Calculated properties

When *CH2C(CH2)O → *CH2C(CH)O + *H over Ir(111) is calculated with optB88-vdW//rev-vdW-DF2 (remark: the same calculation in rev-vdW-DF2 missed its lab check), the reaction barrier measured from the adsorbed reactant is 1.13 eV.
We ran RPBE//rev-vdW-DF2 on *CH2CHCHCH → *CH2CHCHC + *H over Ru(10-11) and found that its reaction barrier measured from the adsorbed reactant is 0.24 eV.
We ran r2SCAN+rVV10//rev-vdW-DF2 on *Mo(CH3)Cl → *Mo(CH3) + *Cl over Mo(110) (remark: the same calculation in rev-vdW-DF2 missed its lab check; an earlier saddle may be higher) and found that its reaction barrier measured from the adsorbed reactant is 0.38 eV.
When acac ligand fragmentation (acac* → CH3C(O)CHC(CH2)O* + H*) on Rh(211) (acac: acetylacetonate) is calculated with optB88-vdW//rev-vdW-DF2 (remark: the same calculation in rev-vdW-DF2 missed its lab check), the reaction barrier measured from the adsorbed reactant is 0.68 eV.
We ran RPBE//rev-vdW-DF2 on the reaction H2* → 2 H* on Si-terminated hexagonal MoSi2(10-11) and found that its reaction barrier measured from the adsorbed reactant is 0.80 eV and its transition-state energy referenced to the vapour-phase reactant is 0.81 eV.